Task: estimate the DFT (r2SCAN) result for a neutral Th-on-K antisite defect (Th_K) (4-fold site) in K4ThO4 in C2/m (supercell size: 27 atoms).
Answer: mean outward shift of the defect site's first shell of neighbours -0.384 Å and largest shift of a host atom 0.589 Å

Task: estimate the DFT (r2SCAN) result for a neutral Te vacancy (V_Te) (site 4 of 4) in In5GaTe4Se2 in P3m1 (supercell size: 36 atoms).
Answer: mean outward shift of the defect site's first shell of neighbours -0.402 Å and largest shift of a host atom 1.102 Å